Simulation summary

LaRh2P2 (space group I4/mmm), (100) surface, 8.3 Å film by r2SCAN+SOC -> work function Φ 4.05 eV
LuAu3, (100) film, about 7 Å thick by PBEsol -> work function Φ 4.25 eV
IrCo4 (100) (space group No. 87), 8.4 Å film by PBEsol -> work function Φ 4.73 eV
V3Mo8 (100) (space group No. 12), 14.1 Å film by HSE06 -> work function Φ 4.33 eV
PrCuSb2 (space group P4/nmm), (100) surface, 4.3 Å film by PBEsol -> work function Φ 3.76 eV
ZrIr2Zn (110) (space group No. 225), 4.4 Å film by r2SCAN -> work function Φ 4.22 eV
Mn3Al2B2 (100) (space group No. 65), 7.1 Å film by r2SCAN -> work function Φ 4.18 eV
Pt2Cu3 (001) (space group No. 84), 7.6 Å film by r2SCAN+SOC -> work function Φ 5.15 eV
Pd4Ag5 (001) (space group No. 139), 7.9 Å film by LDA (remark: doubtful: the k-mesh, or the interpolation on it, may be too coarse) -> work function Φ 5.05 eV
PdCu5 (100) (space group No. 65), 5.5 Å film by HSE06 -> work function Φ 4.48 eV
CoPt2Cu (100) (space group No. 139), 5.7 Å film by r2SCAN -> work function Φ 5.13 eV
SrAu2Cu (10-10) (space group No. 166), 6.4 Å film by r2SCAN -> work function Φ 3.67 eV
Fe2Co5Si (100) (space group No. 55), 9.6 Å film by PBEsol -> work function Φ 4.31 eV
AuF2 (space group Cmce), sheet, 1 layer by rVV10 -> work function Φ 6.83 eV
HfTa4Si3 (101) (space group No. 140), 11.3 Å film by HSE12s -> work function Φ 4.09 eV
RhNi3 (100) (space group No. 59), 8.2 Å film by HSE06 (remark: doubtful: the run may have ended in a false, metastable or unconverged electronic or spin state) -> work function Φ 4.40 eV
AgInSn3 (001) (space group No. 12), 5.8 Å film by HSE06 (remark: doubtful) -> work function Φ 4.24 eV
Ru3Ir2NiAl2, (110)-cut slab, about 8 Å thick (on the ordered crystal's own axes), with Ga for the outermost Al by r2SCAN -> work function Φ 5.05 eV
TiV2, (10-10)-cut slab, about 13 Å thick, with Nb for the outermost V by r2SCAN -> work function Φ 3.84 eV
Mg2Ni4C (001) (space group No. 141), 5.6 Å film by BLYP -> work function Φ 3.19 eV
Co2In3 (10-10) (space group No. 164), 11.3 Å film by PBEsol -> work function Φ 4.38 eV
Zr2Co2Sn, (100) film, about 11 Å thick (on the ordered crystal's own axes), with Ir for the outermost Co by HISS -> work function Φ 3.40 eV
Au2Cu3InSn6 (10-10) (space group No. 164), 7.4 Å film by r2SCAN -> work function Φ 4.47 eV
WIr2In (110) (space group No. 123), 12.1 Å film by r2SCAN+SOC -> work function Φ 4.66 eV
Mn5Rh (10-10) (space group No. 189), 11.3 Å film by HSE06 -> work function Φ 4.46 eV
VSiTe (space group No. 129), 2D slab, 2 layers by rVV10 -> work function Φ 4.63 eV
Zr2AuB2 (110) (space group No. 65), 12.2 Å film by r2SCAN -> work function Φ 3.39 eV
LaAgGa2Al (100) (space group No. 119), 4.3 Å film by r2SCAN -> work function Φ 3.80 eV
tin ditelluride (11-20) (space group No. 164), 10.7 Å film by rev-vdW-DF2 -> work function Φ 4.88 eV
MgZrZn2 (110) (space group No. 123), 10.9 Å film by LDA -> work function Φ 4.02 eV
CaNiSi3 (space group I4mm), (100) surface, 8.1 Å film by HSE06 -> work function Φ 4.14 eV
PtCu2Al (100) (space group No. 119), 7.5 Å film by HSE06 -> work function Φ 4.56 eV